Computed values

formula, symmetry, system, method, result
InGa3Se4, P3m1, "Sb substituting for Se (site 3 of 4), under -1% of biaxial strain in the (0001) plane, 25% Sb", PBE+D3(BJ), a-axis length 3.795 angstrom; unit-cell parameter c 16.74 angstrom; mean dopant-site bond length (CN = 3) 2.902 angstrom; relative change in mean atomic volume 3.568 %
GeSi2N4, I41/amd, "S substituting for N, 1 in 16", r²SCAN, a-axis length 5.671 angstrom; unit-cell parameter c 8.036 angstrom; mean dopant-site bond length (CN = 4) 2.218 angstrom; relative change in mean atomic volume 5.299 %